Simulation summary

1. Sn3RuSr (I4mm, #107): DFT (PBEsol) (remark: doubtful: the cell is unstable against strain in DFT) elastic constant C11 54.23 GPa, elastic constant C12 95.68 GPa, elastic constant C13 60.98 GPa, elastic constant C33 104.1 GPa, elastic constant C44 18.28 GPa
2. ordered Zr0.5Ti0.5SeTe (P3m1, #156), +1% strain along [11-20], no Poisson relaxation: r2SCAN+D3(BJ) (remark: without LO-TO splitting) top optical phonon 279 cm-1
3. ordered Mg0.25Zn0.75Se0.5Te0.5 (P3m1, #156): DFT (PBEsol) elastic Debye temperature 225.9 K
4. In6PSb5 (C222, #21): PET-MAD-S 1.6 (machine-learned potential) volume 33 Å³/atom
5. Ga2Al3InN6 (Cm, #8): DFT (r2SCAN) lowest optical phonon at the zone centre (negative if imaginary) 144.3 cm⁻¹, mean electronic relative permittivity 5.015, long-wavelength refractive index (mean over directions) 2.239
6. MgHf3C (Pm-3m): DFT (LDA) energy of formation -0.3 eV/atom
7. PbGe8C (R3m, #160): SCAN+rVV10 (remark: doubtful) density of states within about 0.2 eV of the Fermi level 0.090 states/eV per atom
8. InBa2O3F (P4/nmm, #129), +2% equibiaxial strain in (001), other strain components zero: evGW@r2SCAN computed smallest direct gap 4.771 eV
9. NiAgAl2 (Fm-3m): DFT (r2SCAN) phonon-limited resistivity at 300 K 7 μΩ cm
10. MnTi3Co4 (Im-3m, #229): vdW-DF-cx energy of formation -0.3 eV/atom
11. TiHf2Se4Te2 (P3m1, #156), +6.75% shear, axes [11-20] and [0001]: HSE06+D3(BJ) computed band gap 0.0 eV
12. Pb2BiNbO6 (C2/m): DFT (LDA) energy of formation -2.0 eV/atom
13. BeS (P-3m1, #164): r2SCAN+D3(BJ) lowest optical phonon at the zone centre (negative if imaginary) 171.2 cm⁻¹, mean lattice thermal conductivity at 300 K 68.27 W/(m K), lattice thermal conductivity across the c axis at 300 K 100.5 W/(m K), mean lattice thermal conductivity at 300 K with a single isotope of each element 70.00 W/(m K)
14. CuTi3 (Pm-3n, #223), fixed Ti3Pd cell: DFT (r2SCAN) electron-phonon coupling constant λ 0.603, electrons' mean free path at 300 K 2.368 nm
15. ordered ReSTe0.75Se0.25 (R3m, #160): DFT (r2SCAN) density 8.786 g/cm³, mean distance to the nearest neighbour 2.473 Å, lattice constant a 7.042 Å, lattice constant c 17.62 Å, mean distance from Te to its 3 nearest neighbours 2.804 Å, mean distance from Se to its 3 nearest neighbours 2.690 Å
16. Mg2CdTi3Ru3Ir3 (Imm2): DFT (r2SCAN) volume 15 Å³/atom
17. Ca2AuP (Fm-3m): DFT (r2SCAN) mean electron mass 0.17 m_e
18. Ca3Sn2PbS6 (C2/m): DFT (r2SCAN) mean distance from the S site to its 6 nearest neighbours 2.896 Å
19. Hf3B4 (Immm, #71): DFT (PBEsol) density of states within about 0.2 eV of the Fermi level 0.388 states/eV per atom
20. trigonal Se (P3_121, #152), +1.5% strain along [1-100], no Poisson relaxation: rVV10 (remark: doubtful: it relaxed to a cell whose proportions differ from the given one's by over 8%; without LO-TO splitting) top optical phonon 194 cm-1; vs experimental value: unstrained Se (trigonal selenium, P3121): highest zone-centre phonon 237 cm⁻¹ (single crystal, A1, Raman)
21. AlGa2AuIr2Ti3 (Amm2, #38): hybrid DFT (HSE06) density of states within about 0.2 eV of the Fermi level 0.246 states/eV per atom
22. Zn2AgAu2Ca (P-3m1, #164), (0001) biaxial strain, ε = -3%: DFT (PBEsol) volume 18 Å³/atom
23. GaV5 (Cmmm, #65), fixed V5Si cell: DFT (r2SCAN) (remark: without LO-TO splitting) top optical phonon 347 cm-1
24. Mg4PbTe2Se3 (Cm, #8): PET-MAD-S 1.6 (machine-learned potential) volume 31 Å³/atom
25. NbAg2LiSeS3 (Cm, #8): DFT (PBEsol) hole mass (harmonic mean over directions) 0.772 m_e, shear modulus (Hill average) 10.28 GPa, Young's modulus (Hill average) 26.40 GPa, highest zone-centre vibration of the computed cell 435.2 cm⁻¹, energy of mixing from LiAg2NbSe4 and LiAg2NbS4 in the P-42m structure -1.993 meV/atom, Poisson's ratio (Hill average) 0.283
26. Mg2PbGeBi4 (I-4, #82): SCAN+rVV10 volume 36 Å³/atom
27. TaWC2 (P-3m1, #164): hybrid DFT (HSE06) density of states within about 0.4 eV of the Fermi level 0.343 states/eV per atom
28. Sr4GeTeI2 (P2/m), +3% uniaxial strain along [100]: DFT (r2SCAN) energy relative to the unstrained cell 4.186 meV/atom, uniaxial stress, positive in tension 1.139 GPa
29. Ta2Si (P6_3/mmc, #194): DFT (r2SCAN) resistivity times mean free path, ρλ (along c) 10.59 10⁻¹⁶ Ω m²
30. Cd3S2Se (Imm2, #44): hybrid DFT (HSE06) energy of formation -0.8 eV/atom
31. AlFeMn2 (P4/mmm, #123), fixed Mn2FeGa cell: DFT (r2SCAN) (remark: doubtful: it relaxed to a cell whose proportions differ from the given one's by over 8%) density of states within about 0.2 eV of the Fermi level 0.483 states/eV per atom, mean Fermi velocity 3.092 10⁵ m/s, spin polarisation near the Fermi level -59.88 %, largest spin moment on one atom 3.432 μB
32. Ti2SnSe6 (C2/m, #12): HLE17 computed smallest direct gap 0.432 eV